Formula	Space group	System	Method	Remark	Result
Al(N(CH3)2)3F* → Al(N(CH3)2)2F* + N(CH3)2* on the Al/Ru-terminated RuAl(110) surface	-	-	optB88-vdW//rev-vdW-DF2	this method puts whole depositions too far uphill	ΔE_rxn (species adsorbed separately) -0.36 eV
amorphous SiO2 terminated with 2.1 OSiMe3 and 2.1 OH per nm²	-	surface C atom (bonded to 3 H, and to C of the adsorbate; 0.2 Å above the adsorbate-free surface's top heavy atom) beside reacted MeCHO (turned into C3H7O (with CH3 from the slab, on Si)), surface coverage 0.69 nm⁻²	r2SCAN+rVV10	one small patch, and a learned potential made the glass; the surface is metastable, as it has a lower form; other products may be lower	internuclear distance of the carbon-hydrogen bond 1.09 Å; d(C_surf–C_ads) 1.52 Å
Ga-Zn-O in the amorphous phase (Ga:Zn at. ratio 2:1)	-	O atom (bonded to 1 Ga and 2 Zn; 2.92 Å from the defect) at an O vacancy holding one H (charge -1; as H on metal; the missing O was bonded to 3 Ga; nearest metals Ga at 1.2 Å, Ga at 1.8 Å, Ga at 2.8 Å, Ga at 2.9 Å and Zn at 3.5 Å)	HSE06 on r2SCAN geometries	such values missed their lab check; a learned potential made the glass; metals trap two of the electrons	¹⁷O quadrupole coupling constant (C_Q) 4.55 MHz
cubic GaAs	-	B_Ga-Te_As associate, charge +1, atom: B with 3 As at 2.15 Å and 1 Te at 2.39 Å, part of the defect	r2SCAN ΔSCF	such values missed their lab check, which had only other elements; one k-point can split like atoms by about 0.3 eV	initial-state B 1s binding-energy shift with respect to the B_Ga defect with charge 0 0.46 eV
a Si dangling bond (backed by two C and one O) near the interface of SiO2 on 3C-SiC(001)	-	0.8 Å into the 3C-SiC from interface 1, total charge 0, reaction: Si• + HF → Si-F + H	r²SCAN	one path at one site in one model; the released atom ends up bonded, not free; not checked against measurements	energy change from the isolated neutral dangling bond and gaseous HF to the initial state -0.34 eV; transition-state energy relative to the isolated neutral dangling bond and gas-phase HF 1.17 eV
tetragonal SrTiO3	I4/mcm, no. 140	Tc_Ti defect, total spin moment of 3 μB in the 0 charge state and 2 μB in the -1 charge state	HSE	depends on the cell's size; may include a distortion of the host itself; such barriers missed their lab check, and real ones can be far lower	classical electron capture barrier at charge 0 from the configuration coordinate diagram 0.12 eV
InGaZnO4	P2/m, no. 10	Li_Zn-F_i associate, ordered cation arrangement, net magnetization 2 μB (q = 0), 1 μB (q = -1)	DD-r2SCAN	the same atoms are lower as another defect; the carrier changes its orbital on the way; from an extrapolated curve; such barriers missed their lab check, and real ones can be far lower	classical electron capture barrier at charge 0 from the configuration coordinate diagram 0.10 eV; nonradiative electron capture barrier in the Marcus approximation, charge state 0 before capture 0.22 eV; Eb,p (classical, CC diagram, q = -1 before capture) 0.02 eV; activation barrier for capture of a hole at charge -1, Marcus model 0.00 eV
gas-phase protonolysis of (EtCp)Rh(CO)2 by CH3SH, giving Rh(CH3S)(CO)2 and EtCpH	-	EtCpH: 1-ethylcyclopentadiene	r2SCAN-D4//ωB97X-D3(BJ)	the same calculation in ωB97M-V missed its lab check on transition metals' reaction enthalpies	enthalpy change from reactants to products at 298 K 101.5 kJ/mol
F interstitial in an amorphous In-Ga mixed oxide (In:Ga = 1:5 by moles of metal)	-	site where it relaxes to a fluoride ion in charge state -1, F coordinated to two Ga atoms at 2.08 and 2.09 Å, EF at the CBM, relative to ½F2	HISS	a learned potential made the glass; not checked against measurements; one site in one model; includes a lasting rearrangement of the glass	E_f (q = -1) -4.00 eV
reaction SiH3N(CH3)2* → N(CH3)2* + SiH3* on Si-terminated tetragonal MoSi2(112) precovered with 4.0 N(CH3)2 per nm²	-	slab cell with a surface area of 1.24 nm²	harmonic transition-state theory on rev-vdW-DF2	this method missed its lab check on clean surfaces' barriers; the surface itself rearranges; DFT didn't follow the whole path; may be too fast, as any rise to the separated fragments isn't counted	lg(k_fwd/s⁻¹) at 200 °C -7.8; lg(k_fwd/s⁻¹) at 300 °C -4.7; lg(k_fwd/s⁻¹) at 400 °C -2.6; log10 of the unblocked reaction probability per gas-surface encounter at 300 °C (no blocking by the layer) -18.1
Zn-Se bond breaking by acid hydrolysis (H3O⁺, aqueous) in the Zn(OH)(H2O)2-SeH cluster model of ZnSe	-	with 3 extra water molecules treated explicitly, 1 mol L⁻¹ etchant, via hydrolysis	r2SCAN-D4/SMD//B3LYP-D4	this method missed its lab check; includes the metal's uptake of water; the metal may hold too few waters	G(reactant complex) − G(separated reactants) at 25 °C -45.3 kJ/mol; free energy barrier to Zn–Se bond breaking measured from the isolated reactants at 25 °C 2.4 kJ/mol; ΔG of the product complex vs. separated reactants (25 °C) -17.6 kJ/mol
LaAlO3 in the amorphous state	-	one He atom, energetically preferred site in one glass model, centered 2.38 Å from the nearest atom of the unperturbed network, closest approach He–O at 2.55 Å	PBE0-D3(BJ) on r2SCAN+rVV10 geometries	not checked against measurements; a learned potential made the glass	incorporation energy relative to the isolated gas species (negative if bound) 0.17 eV